First-principles data

* Mg$_2$SiO$_4$ in P$\bar{3}$m1, (0001) in-plane biaxial strain of -2.4%, no out-of-plane cell relaxation: HSE mean distance to the nearest neighbour 1.751 Å, shortest distance from Si to its first shell of neighbours 1.608 Å, longest distance from Si to its first shell of neighbours 1.647 Å
* Sc$_4$As$_2$SbSe in P2/m, (001) in-plane biaxial strain of +3.6%, no out-of-plane cell relaxation: r²SCAN mean distance to the nearest neighbour 2.822 Å, shortest distance from As to its first shell of neighbours 2.785 Å, longest distance from As to its first shell of neighbours 2.819 Å
* Co$_2$Ni$_2$AgAl$_5$ in P2/m, with the lattice vectors of Co$_2$Ni$_2$CuAl$_5$: r²SCAN mean distance to the nearest neighbour 2.436 Å, mean distance from the Ag site to its 14 nearest neighbours 2.716 Å
* ordered Si$_{0.5}$Ge$_{0.5}$O$_2$ in I$\bar{4}$, shear strain of +1.8% between the [100] and [001] directions: HSE mean distance to the nearest neighbour 1.636 Å, shortest distance from Ge to its first shell of neighbours 1.728 Å, longest distance from Ge to its first shell of neighbours 1.729 Å
* Hf$_3$CdC$_2$ in P6$_3$/mmc, (11$\bar{2}$0) in-plane biaxial strain of +2.4%, no out-of-plane cell relaxation: r²SCAN mean distance to the nearest neighbour 2.427 Å, shortest distance from Hf to its first shell of neighbours 2.235 Å, longest distance from Hf to its first shell of neighbours 2.400 Å
* La$_2$V$_2$C$_3$ in C2/m, with the lattice vectors of La$_2$Cr$_2$C$_3$: r²SCAN mean distance to the nearest neighbour 2.141 Å, mean distance from the V site to its 4 nearest neighbours 1.979 Å
* LaY2Co4Pb2 in C2/m, on the lattice of LaY2Co4Ga2: r²SCAN mean distance to the nearest neighbour 2.523 Å, mean distance from the Pb site to its 5 nearest neighbours 2.538 Å
* Ti3NbCoAl5 in P4mm, -3% uniaxial strain along [001], other dimensions held: r²SCAN mean distance to the nearest neighbour 2.683 Å, shortest distance from Co to its first shell of neighbours 2.421 Å, longest distance from Co to its first shell of neighbours 2.424 Å
* Cd$_5$Sn$_3$ in P4/mmm, with the lattice vectors of In$_5$Sn$_3$: r²SCAN mean distance to the nearest neighbour 3.241 Å, mean distance from the Cd site to its 12 nearest neighbours 3.351 Å
* ordered SnS$_{0.5}$Se$_{0.5}$, atomically thin sheet, biaxially strained in plane by +2.25%: GGA-PBEsol mean distance to the nearest neighbour 2.620 Å, height between the outermost atoms 2.720 Å, shortest distance from S to its first shell of neighbours 2.555 Å, longest distance from S to its first shell of neighbours 2.761 Å
* PdGe3P4 in I-42m, on the lattice of PdSi3P4: r²SCAN mean distance to the nearest neighbour 2.263 Å, mean distance from the Ge site to its 4 nearest neighbours 2.289 Å
* FeGaO$_4$ in P2$_1$/c, with the lattice vectors of RuGaO$_4$: r²SCAN mean distance to the nearest neighbour 1.885 Å, mean distance from the Fe site to its 6 nearest neighbours 1.901 Å
* In$_2$O$_3$ in C2/m, with the lattice vectors of Gd$_2$O$_3$: GGA-PBEsol mean distance to the nearest neighbour 2.180 Å, mean distance from the In site to its first shell of neighbours 2.373 Å
* Pt$_4$CoAl$_5$ in P4/mmm, with the lattice vectors of Rh$_4$CoAl$_5$: r²SCAN mean distance to the nearest neighbour 2.540 Å, mean distance from the Pt site to its first shell of neighbours 2.680 Å
* TiCrSb in Pnma, with the lattice vectors of ZrCrSb: GGA-PBEsol mean distance to the nearest neighbour 2.737 Å, mean distance from the Ti site to its 15 nearest neighbours 3.215 Å
* IrCo$_3$ in Pm$\bar{3}$m, with the lattice vectors of IrPd$_3$: r²SCAN mean distance to the nearest neighbour 2.751 Å, mean distance from the Co site to its 12 nearest neighbours 2.751 Å
* C$_4$H$_9$NO$_2$Se in P$\bar{1}$, under uniaxial strain of +1% in the [010] direction, other dimensions fixed: r²SCAN+D3(BJ) mean distance to the nearest neighbour 1.152 Å, shortest distance from Se to its first shell of neighbours 1.468 Å, longest distance from Se to its first shell of neighbours 1.468 Å
* TaAlSi in P2$_1$/m, (010) in-plane biaxial strain of +1.5%, no out-of-plane cell relaxation: r²SCAN mean distance to the nearest neighbour 2.609 Å, shortest distance from Al to its first shell of neighbours 2.608 Å, longest distance from Al to its first shell of neighbours 3.214 Å
* Cu2Au3Ge in Cmmm, on the lattice of Cu2Au3Sn: GGA-PBEsol mean distance to the nearest neighbour 2.750 Å, mean distance from the Ge site to its 12 nearest neighbours 2.860 Å
* Ge$_2$Si$_2$C in Imm2, (100) in-plane biaxial strain of -3.6%, no out-of-plane cell relaxation: r²SCAN mean distance to the nearest neighbour 2.118 Å, shortest distance from Si to its first shell of neighbours 1.997 Å, longest distance from Si to its first shell of neighbours 2.291 Å
* ScCo$_3$B$_2$ in P6/mmm, shear strain of +1.5% between the [11$\bar{2}$0] and [0001] directions: r²SCAN mean distance to the nearest neighbour 2.152 Å, shortest distance from Co to its first shell of neighbours 2.016 Å, longest distance from Co to its first shell of neighbours 2.042 Å
* 4H-Ge in P6$_3$/mmc, shear strain of +4.5% between the [0001] and [11$\bar{2}$0] directions: r²SCAN mean distance to the nearest neighbour 2.441 Å, shortest distance from Ge to its first shell of neighbours 2.441 Å, longest distance from Ge to its first shell of neighbours 2.474 Å
* Sc2TiC2 in C2/m, monoclinic, constrained to the Sc2MnC2 lattice: r²SCAN mean distance to the nearest neighbour 2.016 Å, mean distance from the Ti site to its 3 nearest neighbours 1.978 Å
* Cu6Sn in R-3m, +2.25% biaxial strain in the (10-10) plane, other dimensions held: r²SCAN mean distance to the nearest neighbour 2.484 Å, shortest distance from Sn to its first shell of neighbours 2.636 Å, longest distance from Sn to its first shell of neighbours 2.671 Å